Calculated properties

O_i near the a-La$_2$O$_3$/a-SiO$_2$ interface, 1.8 Å into the amorphous La2O3 from interface 1, bonded to 4 La at charge +2, bonded to 4 La at charge -2 by DFT-HSE06 (remark: one site in one model; a metastable level; includes a wider rearrangement of the stack; the defect moves or rebonds away from this site; not converged with the cell's size; this method missed its lab check; includes rebonding) -> vertical trap level E$_T$ − E$_V$(a-La$_2$O$_3$) for charge -1 → -2 2.95 eV, relaxation energy after the vertical transition from charge -1 to -2 1.83 eV, mass-weighted structural difference between the equilibrium geometries in charge states -1 and -2 5.6 amu^½ Å
O vacancy near the amorphous La$_2$O$_3$/amorphous HfO$_2$ interface, 2.2 Å into the amorphous HfO2 from interface 2, at a site bonded to 4 Hf by DFT-HSE06 (remark: one site in one model; a metastable level; this method missed its lab check; includes rebonding) -> vertical trap level E$_T$ − E$_V$(a-La$_2$O$_3$) for charge +1 → 0 4.34 eV, relaxation energy after the vertical transition from charge +1 to 0 1.12 eV, vertical trap level E$_T$ − E$_V$(a-La$_2$O$_3$) for charge 0 → +1 2.01 eV, relaxation energy after the vertical transition from charge 0 to +1 1.21 eV, mass-weighted structural difference between the equilibrium geometries in charge states +1 and 0 8.7 amu^½ Å